Simulation summary

Q: What does rev-vdW-DF2//r2SCAN+rVV10 give for the reaction O-H* + Ru(EtCp)2 → O-Ru(EtCp)* + EtCpH (Ru(EtCp)2 = bis(ethylcyclopentadienyl)ruthenium) at a full inhibitor layer of tris(dimethylamino)(methyl)silane (bound by SiMe(NMe2)3 + H* → SiC5H15N2* + C2H7N; 1.4 per nm²) on amorphous SiO2 with 4.1 OH per nm² (1.45 nm² cell) (remark: not checked against measurements; one patch of a glass that a learned potential made; the slab has a lower form)?
A: The transition-state energy (relative to the separated reactants) is 1.70 eV, the activation barrier (from the adsorbed state) is 2.51 eV, the reaction energy (from the separated reactants to the adsorbed products) is 0.77 eV and the reaction energy (from the separated reactants to the separated products) is 2.25 eV.